DFT results

Cu₃AsS₄ (Pmn2₁) / HSE06 / computed energy of the lowest unoccupied state relative to the highest occupied state 1.296 eV
ordered In₀.₅Ga₀.₅N (R3m), C incorporated on the N sublattice (next to 1 Ga and 3 In), 1 of 14 replaced / r²SCAN / computed energy of the lowest unoccupied state relative to the highest occupied state 0.000 eV
Y₃Sc₄N₇ (Imm2) / TM / computed energy of the lowest unoccupied state relative to the highest occupied state 0.086 eV
Cd₁₀SSe₅Te₄ (P1) / PBEsol / computed energy of the lowest unoccupied state relative to the highest occupied state 0.077 eV
Ga5AlP5Sb (Pmm2), Sn substituting for P (site 2 of 5), 10% Sn / HSE06 / computed energy of the lowest unoccupied state relative to the highest occupied state 0.000 eV
In₄N₃As (P3m1) / r²SCAN+D4 / computed energy of the lowest unoccupied state relative to the highest occupied state 0.000 eV
Sn5Ge3Si4 (P3m1), O substituting for Ge (next to 3 Ge and 1 Sn), 1 in 9 / PBEsol / computed energy of the lowest unoccupied state relative to the highest occupied state 0.000 eV
InAlPSb (R3m), Mg incorporated on the In sublattice (next to 4 Sb), 1 of 8 replaced / MS1 / computed energy of the lowest unoccupied state relative to the highest occupied state 0.000 eV
ordered GaTe₀.₃₇₅Se₀.₆₂₅ (P3m1), P incorporated on the Se sublattice (site 5 of 5), 20% P-doped / LDA / computed energy of the lowest unoccupied state relative to the highest occupied state 0.000 eV
CdAs2 (I4122), Cl substituting for As, 1 in 16 / HSE06 / computed energy of the lowest unoccupied state relative to the highest occupied state 0.000 eV
Al₂S₃ (aluminum sulfide) (I4₁md), Sb incorporated on the S sublattice (3-fold site), 1 of 24 replaced / B3PW91 / computed energy of the lowest unoccupied state relative to the highest occupied state 1.583 eV / total magnetization of the cell 1 μB / maximum site-projected spin moment 0.450 μB
NaAlPb₂O₆ (R3), neutral Al-on-Pb antisite defect (site 2 of 2), 40-atom simulation cell / HSE06 / computed energy of the lowest unoccupied state relative to the highest occupied state 0.894 eV / total magnetization of the cell 1 μB / maximum site-projected spin moment 0.279 μB
tolovkite (IrSbS) (P213), Br substituting for S, 1 in 8 / HSE06 / computed energy of the lowest unoccupied state relative to the highest occupied state 0.000 eV
GeSi₈C (Cm), As incorporated on the Ge sublattice, 1 of 4 replaced / HSE06 / computed energy of the lowest unoccupied state relative to the highest occupied state 0.000 eV
ordered InAs₀.₂Sb₀.₈ (Cm), neutral Sb vacancy (site 1 of 2), 30-atom simulation cell / HSE06 / computed energy of the lowest unoccupied state relative to the highest occupied state 0.000 eV
Al₇PAs₆ (R3m), neutral Al-on-As antisite defect (site 5 of 6), 42-atom simulation cell / LDA / computed energy of the lowest unoccupied state relative to the highest occupied state 0.000 eV
Fe₃Al₂Si₃ (P1̄), Sn incorporated on the Si sublattice (11-fold site), 8.33% Sn-doped / PBEsol / computed energy of the lowest unoccupied state relative to the highest occupied state 0.136 eV
Y3AlC (Pm-3m), B substituting for C, 1 in 8 / r²SCAN / computed energy of the lowest unoccupied state relative to the highest occupied state 0.000 eV
Rb₂NaMnO₄ (P2₁/m) / PBEsol / computed energy of the lowest unoccupied state relative to the highest occupied state 1.227 eV
ordered SnS₀.₇₅Se₁.₂₅ (P3m1), P incorporated on the Se sublattice (site 2 of 5), 1 of 15 replaced / HSE06+D3(BJ) / computed energy of the lowest unoccupied state relative to the highest occupied state 0.558 eV / total magnetization of the cell 1 μB / maximum site-projected spin moment 0.289 μB
MgBi2O6 (P42/mnm), Ag substituting for Bi, 1 in 8 / PBEsol / computed energy of the lowest unoccupied state relative to the highest occupied state 0.000 eV
InSb₅Se₄Te₅, neutral In-on-Te antisite defect (site 3 of 5) in a sheet, 30-atom simulation cell / MS1 / computed energy of the lowest unoccupied state relative to the highest occupied state 0.000 eV
InCu₃Ga₄O₈ (Pmm2), neutral In-on-Ga antisite defect (site 1 of 2), 32-atom simulation cell / PBEsol / computed energy of the lowest unoccupied state relative to the highest occupied state 0.000 eV
Cu₂GaAlSe₄ (I4̄2m), Br incorporated on the Se sublattice, 1 of 16 replaced / DD-r²SCANH / computed energy of the lowest unoccupied state relative to the highest occupied state 0.000 eV